Computed values

crystal	space group	case	theory	remark	ΔE (vs. Cm phase) [meV atom⁻¹]
6H-SiC	P63mc	started as P63mc	r2SCAN	-	-713.3
2H-Si0.5Ge0.5	-	-	PBE+SOC	doubtful: it includes the strain energy of another functional's geometry	28.07
ordered Mg0.5Zn0.5O	P3m1	-	LDA	doubtful: it includes the strain energy of another functional's geometry	1.39
ordered InP0.5As0.5	R3m	-	rSCAN	-	2.28
Zn2SSe	R3m	-	WC	doubtful: it includes the strain energy of another functional's geometry	5.58
CuAu-I ordered In0.5Ga0.5As	-	-	PBE+D3(BJ)	doubtful: it includes the strain energy of another functional's geometry	-6.22
zincblende Si0.5Sn0.5	-	-	PET-OMat-S (machine-learned potential)	-	16.96